DFT results

Formula & Space group & System & Functional & Result \\
\hline
orthorhombic Sr2Mo2O5 & Cmmm & - & r2SCAN & site magnetic moment (max.) 0.95 Bohr magnetons; saturation magnetisation μ_0M_s 0.00 T; unsigned degree of spin polarisation at EF 0.00 % \\
Na2HgTe2 & I-42d & - & r²SCAN+rVV10 & ρ 5.50 g/cc; decomposition energy ΔEd (compound minus competing phases) -11 meV/atom; cohesive energy Ec 2.34 eV/atom \\
triclinic MgSn2VO6 & P-1 & - & r²SCAN+U & compression modulus 53 GPa \\
orthorhombic Sr2Mn2P2NH & Cmcm & - & r2SCAN & shear modulus 24 GPa; E 63 GPa \\
orthorhombic Nb4P3N & Pmm2 & - & r²SCAN+rVV10 & volume per atom 14.6 Å³ per atom \\
tetragonal Cr9Te & P4/nmm & - & r²SCAN+rVV10 & ρ 6.30 g/cc; decomposition energy ΔEd (compound minus competing phases) 94 meV/atom; cohesive energy Ec 3.61 eV/atom; D(EF) 0.04 per eV per atom \\
LaRhSiO5 & P212121 & no spin & r2SCAN & ρ 6.06 g/cc; cohesive energy Ec 6.14 eV/atom \\
monoclinic Co2ZrSe3 & P21/m & - & r²SCAN+rVV10 & calculated band-gap energy 0.00 eV \\
monoclinic CaRuSb2Te6 & P2/m & - & r2SCAN & volume per atom 32.0 Å³ per atom \\
triclinic Fe2AlVO6 & P1 & - & r²SCAN+U & ρ 4.82 g/cc; decomposition energy ΔEd (compound minus competing phases) 43 meV/atom \\
Fe3AlO6 & R3 & - & r2SCAN & shear modulus 100 GPa; E 261 GPa \\
Ga(CO3)F & P21/c & - & r²SCAN+rVV10 & ρ 4.23 g/cc; decomposition energy ΔEd (compound minus competing phases) 50 meV/atom; cohesive energy Ec 5.26 eV/atom \\